Computed values

HSE06 hybrid DFT gives PSi (P-3m1, No. 164) a net spin moment of 0.00 μB per atom. r2SCAN meta-GGA predicts that Pt3Cu2ZnH2 (P-3m1) has a net spin moment of 0.00 μB per atom. r²SCAN+rVV10 gives F2H6N3P (R32, No. 155) a heat of formation of -0.94 eV per atom. r²SCAN+DMFT at 600 K with no U on the anions gives LaMoO3 (Pnma, No. 62) (double counting: following, bands: r2scan, kelvin: 600, wavelength: 633) a DMFT solar absorptance of a 200 nm film of 76 %. Boltzmann equation in r²SCAN+rVV10 predicts that Al2AsGeK (P2_1/c, No. 14) has a Wigner coherence term as a fraction of the total lattice thermal conductivity at 300 K (r2SCAN, Boltzmann transport) of 5.42 %, a maximum-to-minimum directional phonon thermal conductivity ratio at 300 K from vdW-corrected r²SCAN of 2.6, a lowest directional κL at 300 K (r2SCAN+vdW) of 2.75 W/m-K, a mean relative phonon linewidth at 300 K (dispersion-corrected r2SCAN) of 1.1 % and an average κL at 300 K (BTE, r2SCAN) of 5.48 W/m-K. G0W0 from r²SCAN gives AgNTi3 (Pm-3m, No. 221) (start: r²SCAN) a τe at 2 eV (G₀W₀) of 2.7 fs, a single-shot GW inelastic MFP of excited electrons at 2 eV of 0.4 nm, a G0W0 quasiparticle lifetime of holes 2 eV below the Fermi level of 3.4 fs, a G0W0 hole inelastic mean free path at 2 eV of 1.4 nm and a single-shot GW inelastic MFP of excited electrons at 5 eV of 0.3 nm. r²SCAN+rVV10 gives HOSc (P2_1/c, No. 14) a shear modulus of 58 GPa and a modulus of elasticity in tension of 149 GPa. Measurements on LiBr (Fm-3m) find a band gap of 7.9 eV. r2SCAN meta-GGA predicts that wurtzite LiBr (P63mc) has a theoretical band gap of 5.64 eV. r²SCAN+rVV10 predicts that IrSSi (P2_1/c, No. 14) has a heat of formation of -0.65 eV per atom. r2SCAN meta-GGA predicts that Hf2Os2PdPtSb4Zr2 (0 1 0) (C2, No. 5) (remark: may be polar) has a specific surface energy of 1.86 J m-2. r²SCAN+U gives CoMg30O32Ti (P4/mmm, No. 123) a thermal-conductivity-weighted median phonon mean free path Λ50 at 300 K (Boltzmann transport, r2SCAN with Hubbard U) of 235.8 nm, a four-phonon scattering fraction for heat-carrying modes at 300 K from the Boltzmann transport equation with r2SCAN+U of 3.0 % and an increase in κL for isotopically pure versus natural material at 300 K in r2SCAN+U of 3.3 %. AMSET without the carriers' screening of phonons (r²SCAN's bands fitted to HSE06's, with spin-orbit coupling) predicts that Ag2Ga2TeS3 (C2) has a hole mobility at 600 K (AMSET) of 6 cm²/Vs, a maximum p-type power factor at 600 K from AMSET of 4.6 μW/(cm K²), a Seebeck coefficient calculated with AMSET at 600 K and a hole concentration of 10¹⁹ cm⁻³ of 439 μV/K, a p-type zT_max at 600 K for an assumed κ_lat of 0.23, an AMSET hole mobility along the second-best axis at 600 K of 5 cm²/Vs and a polar optical phonon scattering rate of holes in the pure crystal at 600 K of 196.3 per ps. r²SCAN0, of the electrons alone, at long wavelengths gives Hf3K2O8 (P2_1/m, No. 11) a double refraction of 0.126 and a refractive index n of 1.643. r2SCAN meta-GGA predicts that GdO6Ti2Tl (Cmc2_1, No. 36) has a shear modulus of 35 GPa and a modulus of elasticity in tension of 88 GPa. HSE06 hybrid DFT predicts that Gd7O48ScW12 (R3, No. 146) (remark: without LO-TO splitting) has a highest optical phonon frequency at Γ of 1035 cm-1. HSE06 hybrid DFT gives RhBO3 (R-3c) a heat of formation of -1.74 eV per atom.